Computed values

compound, symmetry, system, method, remark, result
wurtzite aluminum nitride, -, pair made of a carbon-on-nitrogen substitution and a germanium-on-aluminum substitution (C_N–Ge_Al), HSE, -, metastable (2−/−) double acceptor level above the valence band 5.02 eV; metastable (2−/−) double acceptor level below the conduction band 0.58 eV
alpha-quartz silica, -, pair made of an arsenic-on-silicon substitution and a magnesium-on-silicon substitution (As_Si–Mg_Si), r²SCAN, -, metastable (2−/−) double acceptor level above the valence band 5.58 eV
monoclinic HfO2, P21/c, Sn on Hf's site next to Sr on Hf's site, r²SCAN, the host may rearrange around Sn_Hf–Sr_Hf(0), metastable acceptor ionization energy (−/0) 0.34 eV
baddeleyite (zirconium dioxide), -, pair made of a carbon-on-oxygen substitution and an yttrium-on-zirconium substitution (C_O–Y_Zr), HSE, C_O–Y_Zr(+5) may not be converged, metastable (4+/5+) transition level above the valence band 3.17 eV; metastable (4+/5+) transition level below the conduction band 2.04 eV
zinc blende gallium arsenide, -, pair made of an oxygen-on-arsenic substitution and an oxygen-on-arsenic substitution (O_As–O_As), r²SCAN, -, metastable (+/2+) double donor level above the valence band 0.28 eV
zinc blende gallium phosphide, -, pair made of a cadmium-on-gallium substitution and a vacancy on the gallium sublattice (Cd_Ga–V_Ga), r²SCAN, Cd_Ga–v_Ga(0) can rearrange into a lower defect; the host may rearrange around Cd_Ga–v_Ga(0); Cd_Ga–v_Ga can rearrange into a lower defect, metastable acceptor ionization energy (−/0) 0.98 eV
beta-gallium(III) oxide, "C2/m, No. 12", pair made of a beryllium-on-gallium substitution and a vacancy on the gallium sublattice (Be_Ga–V_Ga), HSE, Be_Ga–v_Ga can rearrange into a lower defect, metastable (2−/−) double acceptor level above the valence band 1.67 eV; metastable (2−/−) double acceptor level below the conduction band 2.52 eV
bixbyite In2O3, Ia-3, C on O's site next to C on O's site, HSE, C_O–C_O(+6) may not be converged; a level of C_O–C_O may be missing, metastable (6+/7+) transition level above the valence band 0.08 eV; metastable (6+/7+) transition level below the conduction band 2.52 eV; metastable (5+/6+) transition level above the valence band 1.06 eV; metastable (5+/6+) transition level below the conduction band 1.54 eV